First-principles data

## amorphous In-Zn-O with In:Zn = 2:1, H atom (of a hydroxyl; nearest O at 0.997 and 1.69 Å; its O has In at 2.08 Å (which has 5 O), In at 2.10 Å (5 O)) at interstitial H (charge +1; as a hydroxyl; nearest metals Zn at 2.5 Å, In at 2.6 Å, In at 2.7 Å, In at 3.1 Å and Zn at 3.1 Å)
HSE06 on r²SCAN geometries results
remark: such values missed their lab check, which had only other elements; a learned potential made the glass; includes a lasting rearrangement of the glass
quadrupolar coupling C_Q(²H): 0.200 MHz
quadrupole asymmetry parameter η: 0.11